formula, symmetry, functional, result
silver nickel cobalt sulfide AgNiCo4S8, "F-43m, no. 216", r2SCAN, computed band gap Eg 0.00 eV
SrPaCl6, R-3, r2SCAN+rVV10, ab-plane effective electron mass 11 m_0; electron effective mass along the c axis 10 m_0
ZrMnNi6 intermetallic, "P4/mmm, no. 123", r2SCAN, worst-axis ρ0λ 32.1 ×10⁻¹⁶ Ω m²; degree of transport spin polarisation 26 %
BaMgZnO3, Cmcm, r2SCAN, conduction-band effective mass along b 0.31 m_0; electron effective mass along [100] 0.37 m_0; electron effective mass along the c axis 0.38 m_0
IrCuZn, P3m1, r2SCAN, CIELAB lightness L* 84; CIELAB a* -1; CIELAB b* 1; CIELAB chroma C* 2
Sr2CuRhO6, I4/m, r2SCAN, unsigned quadrupole coupling constant (QCC) of Cu 24.7 MHz; highest zero-field quadrupole resonance frequency of the Cu nuclei 12.3 MHz; Vzz(Rh) 5.30 ×10²¹ V/m²; rhodium electric field gradient (EFG) asymmetry parameter 0.00
BaCaLa2Ru, P4/mmm, r2SCAN, 4d orbital population per Ru atom (occupied states) 7.6; DOS-weighted average of E − EF over occupied Ru 4d states -2.06 eV
NaGeSbO5, C2/c, r2SCAN shifted to the HSE06 gap, refractive index at 589 nm for light polarized almost perpendicular to the bc plane 1.78; nb(589 nm) 1.80; RI at 589 nm (5° from the c axis) 1.80
Ba3In2As4, C2/c, r2SCAN+rVV10, ΔHf -1.08 eV atom⁻¹
LaMgPd6, P4/mmm, r2SCAN, mean atomic volume 16.9 Å3/atom
Ca2NbMoO6, C2/m, r2SCAN+U shifted to the HSE06 gap, computed onset–gap separation (E_onset − E_gap) 0.59 eV; photon energy hν at the 10 per micron onset of direct absorption 2.61 eV; 589 nm absorption coefficient due to k-conserving transitions 0.00 per μm; photovoltaic efficiency limit of a 0.5 μm film from direct optical transitions 10.4 %
MnRu4Al3 intermetallic, "P4/mmm, no. 123", r2SCAN, unsigned quadrupole coupling constant (QCC) of Ru 18.0 MHz; highest zero-field quadrupole resonance frequency of the Ru nuclei 4.95 MHz
Y4Mg3In intermetallic, "R-3m, no. 166", r2SCAN, interband part of Im ε(ω) at a photon energy of 3 eV 12; interband part of Im ε(ω) at a photon energy of 5 eV 5.3
Nb4MoMn intermetallic, "P4/mmm, no. 123", r2SCAN, ⟨V_Bader⟩(Nb) 16.2 Å^3; ⟨V_Bader⟩(Mo) 18.0 Å^3; ⟨V_Bader⟩(Mn) 15.2 Å^3
Ag6Zn5 intermetallic, "C2/m, no. 12", r2SCAN, worst-axis ρ0λ 15.4 ×10⁻¹⁶ Ω m²
NaPdF4, P21/c, r2SCAN, energy above the convex hull 11 meV/atom; cohesive energy of the solid 3.48 eV atom⁻¹; density 4.19 g/cm³
CsRb2MnBr5, I4/mcm, r2SCAN+U+rVV10, valence-band hole effective mass within the ab plane 9.6 m_0; hole effective mass along c 3.3 m_0
strontium erbium neptunium oxide SrErNpO6, "P-31c, no. 163", r2SCAN, VB1–VB2 splitting 0.01 eV
C10H10BaO8S2, "C2/c, no. 15", r2SCAN+rVV10, 5p orbital population per Ba atom (occupied states) 6.0; centroid of the occupied Ba 5p PDOS (E_VBM = 0) -10.68 eV; 1s orbital population per H atom (occupied states) 0.6; centroid of the occupied H 1s PDOS (E_VBM = 0) -6.03 eV; 2p orbital population per C atom (occupied states) 2.9; centroid of the occupied C 2p PDOS (E_VBM = 0) -4.58 eV
ZrAuAl intermetallic, "P-62m, no. 189", r2SCAN, real part of the relative permittivity at 633 nm 6.3; imaginary permittivity ε″ at 633 nm 23
titanium ruthenium silicide TiRuSi, "Pnma, no. 62", r2SCAN, R(450 nm) 54 %; R(550 nm) 54 %; R(633 nm) 54 %; R(650 nm) 54 %
SnSbF5, Pbcm, r2SCAN+rVV10, 5s orbital population per Sn atom (occupied states) 1.8; centroid of the occupied Sn 5s PDOS (E_VBM = 0) -2.58 eV; 5p orbital population per Sn atom (occupied states) 0.8; centroid of the occupied Sn 5p PDOS (E_VBM = 0) -3.50 eV; 5s orbital population per Sb atom (occupied states) 1.7; centroid of the occupied Sb 5s PDOS (E_VBM = 0) -5.55 eV
Rb2PmPuTe4, P2/m, r2SCAN+rVV10, hole effective mass along b 0.32 m_0; hole effective mass at 3° from the a axis 0.78 m_0; hole mass 3° off the ab-plane normal 3.7 m_0
YSc2Zr2 intermetallic, "P4/mbm, no. 127", r2SCAN, "ħω_p (intraband, unscreened) 2.74 eV; smallest principal value of unscreened ħω_p 2.46 eV; first (lowest) plasmon energy 8.35 eV; localised surface plasmon Q factor (−ε1/ε2) for 633 nm light 0.04; percentage of solar radiation absorbed by an opaque slab 42 %; VLT (10 nm film) 19 %"